Calculated properties

Compound; Symmetry; Method; Formation enthalpy [eV/atom]
PbCd3Se4; Cm; PET-OMAD-S (machine-learned potential); -0.48
Cd3Sn3S2Se4; P-3m1; DFT (PBEsol); -0.47
CsMg4PAs2; P4/mmm; DFT (r2SCAN); -0.83
ordered Mg0.25Zn0.75Te; P-4m2; DFT (r2SCAN); -0.68